Formula, Space group, Theory, Magnetization M [μ_B/atom]
TiIrPtFe, Pmmm, r2SCAN+SOC, 0.67